Simulation summary

With r²SCAN, we obtain for hexagonal Ni2NbGa (P6_3/mmc) a 3d orbital population per Ni atom (occupied states) of 8.8, a mean energy of the filled nickel 3d states measured from the Fermi level of -2.51 eV, a 4d orbital population per Nb atom (occupied states) of 4.3, a mean energy of the filled niobium 4d states measured from the Fermi level of -2.81 eV, a 4s orbital population per Ga atom (occupied states) of 1.2 and a mean energy of the filled gallium 4s states measured from the Fermi level of -7.66 eV. Calculations on CaNiPu2N4 (Cmcm) with HSE yield a theoretical Eg (direct) of 0.58 eV.